compound	symmetry	system	method	remark	result
Al2InN4Sc	P3m1	neutral vacant N site (next to 3 Al and 1 In), calculated in a cell of 32 atoms	PBEsol	doubtful	net spin moment of the cell 0.191 μB; largest spin moment on one atom 0.010 μB
BiNaO6Ti2	R3	neutral Bi on the Na site, calculated in a cell of 40 atoms	LDA	doubtful	net spin moment of the cell 0.000 μB